Calculated properties

| formula | symmetry | functional | minimum nearest-neighbour distance for Ti [Å] |
|---|---|---|---|
| monoclinic Hf3TiP4 | P2/c, #13 | r²SCAN | 2.542 |